Formula	Symmetry	System	Functional	Remark	E_f [eV]
Y6NiSn2	P-62m	neutral Y vacancy (14-fold site), 27-atom cell, from the pure elements	DFT-PBEsol	-	2.03
PdK₅O₂Br	P4/mmm	neutral Pd-on-Br antisite (PdBr), 36-atom cell, chemical potentials of the pure elements	DFT-PBEsol	-	4.48
AlGa₃In₂As₆	Pmm2	neutral In-on-Al antisite (InAl), 48-atom cell, chemical potentials of the pure elements	PBEsol+D3(BJ)	doubtful: it includes the strain energy of another functional's geometry	0.45
ZnCaGe	P31m	neutral Zn-on-Ge antisite (ZnGe) (3-fold site), 27-atom cell, chemical potentials of the pure elements	DFT-HSE06	doubtful: it includes the strain energy of another functional's geometry	1.54
Na2CdBr4	Cmmm	neutral Cd interstitial, 28-atom cell, from the pure elements	PET-MAD-S 1.6 (machine-learned potential)	-	1.21
beta-RbSiH₃	-	neutral interstitial Rb (Rbᵢ), 30-atom cell, chemical potentials of the pure elements	DFT-PBEsol	-	1.55
CaMg11Pd	P-1	neutral Pd-on-Mg antisite (next to 2 Ca, 9 Mg and 1 Pd), 26-atom cell, from the pure elements	AM05	doubtful: it includes the strain energy of another functional's geometry	-1.14
Ge₅Si₂	Imm2	neutral Ge vacancy (VGe) (site 6 of 6), germanium-rich, 28 atoms/cell	DFT-HSE06	doubtful: it includes the strain energy of another functional's geometry	3.25
NbTaO₅	Cc	neutral O vacancy (VO) (site 5 of 5), 28-atom cell, chemical potentials of the pure elements	DFT-PBEsol	-	4.60
W₂NbTiN₄	Amm2	neutral W vacancy (VW) (site 1 of 2), 24-atom cell, chemical potentials of the pure elements	PET-OMAD-S (machine-learned potential)	-	0.87
Nb2WAlC2	P63mc	neutral Al-on-W antisite, 48-atom cell, from the pure elements	PET-OMAD-S (machine-learned potential)	-	0.80
Al₄Ni₄CoTi	P1	neutral Ti-on-Al antisite (TiAl) (next to 2 Co and 6 Ni), 30-atom cell, chemical potentials of the pure elements	PET-OMat-S (machine-learned potential)	-	0.35
ZrIrCo4	F-43m	neutral Co-on-Ir antisite, 24-atom cell, from the pure elements	TM	-	0.83
Zn₂AgZr₃	P4/mmm	neutral Zn vacancy (VZn), 24-atom cell, chemical potentials of the pure elements	DFT-HSE06	doubtful: it includes the strain energy of another functional's geometry	1.98
In₃Sc₅N₈	P2/m	neutral In vacancy (VIn) (site 2 of 2), 32-atom cell, chemical potentials of the pure elements	PET-MAD-S 1.6 (machine-learned potential)	-	5.17
Co₄IrRu₂Ti	C2/m	neutral Ti vacancy (VTi), 32-atom cell, chemical potentials of the pure elements	DFT-HSE06	doubtful: it includes the strain energy of another functional's geometry	-12.77
ZnCd₄S₃Se₂	Cm	neutral H in an interstitial position (Hᵢ), 30-atom cell, chemical potentials of the pure elements	DFT-HSE06	doubtful: it includes the strain energy of another functional's geometry	2.26
Mo₂WNbSe₈	Imm2	neutral Mo-on-Se antisite (MoSe) (site 4 of 4), 24-atom cell, chemical potentials of the pure elements	PET-MAD-S 1.6 (machine-learned potential)	doubtful: it includes the strain energy of another functional's geometry	4.07
Mg2TaAlB8	P6/mmm	neutral Ta vacancy, 48-atom cell, from the pure elements	PET-OMAD-S (machine-learned potential)	-	3.94
VMoTa₃Se₁₀	R3m	neutral Se vacancy (Vac_Se) (site 2 of 10), 45-atom cell, chemical potentials of the pure elements	SevenNet-0 (machine-learned potential)	doubtful: it includes the strain energy of another functional's geometry	0.99
Y8NSe3S3	R-3m	neutral S-on-Se antisite, 30-atom cell, from the pure elements	DFT-r2SCAN	-	-0.52
Zr8CO3	C2/m	neutral Zr vacancy (site 1 of 3), 36-atom cell, from the pure elements	r²SCAN+SOC	doubtful: it includes the strain energy of another functional's geometry	3.49
SnNi₄Sr₂Sb₃	P4̄m2	neutral Sb vacancy (VSb) (4-fold site), 30-atom cell, chemical potentials of the pure elements	r²SCAN-L	doubtful: it includes the strain energy of another functional's geometry	1.81
CdZn3S2Se2	R3m	neutral Se vacancy (next to 1 Cd and 3 Zn), 32-atom cell, from the pure elements	r²SCAN+D4	-	3.72